Bi5SbS3Te6 [Cm], sheet, 2 layers; HSE06+D3(BJ) (remark: doubtful); ionization potential 5.05 eV